formula; symmetry; method; cell volume per atom [Å3/atom]
Ag3PuBr2F6; C2/m; r²SCAN+U; 20.0
Ni7Pt3; C2/m; r2SCAN meta-GGA; 12.2
Zr3Ni6Ge5; Pmmn; r2SCAN meta-GGA; 14.4
Sc3Zr; P-6m2; r2SCAN meta-GGA; 24.5
Np2O5; C2/c; r2SCAN meta-GGA; 16.2
Co4Rh; I4/m; r2SCAN meta-GGA; 11.7
Zr3N2; R-3m; r2SCAN meta-GGA; 14.6
CaNiSn2; Cmcm; r2SCAN meta-GGA; 21.7
NbPdCu4; F-43m; r2SCAN meta-GGA; 12.9
BiGa3(BO3)4; R32; r2SCAN meta-GGA; 9.8
RbTl2RuF8; P2/m; r2SCAN meta-GGA; 20.2
Na2YNpSe4; P2/m; r²SCAN+rVV10; 25.9
Ba8Au3Zn; R-3m; r²SCAN+rVV10; 48.3
Ti2Pt2InBi; I-42d; r2SCAN meta-GGA; 20.5
Ta2Ni3Pt4; C2/m; r2SCAN meta-GGA; 14.1
CePdZn; P-62m; r2SCAN meta-GGA; 21.0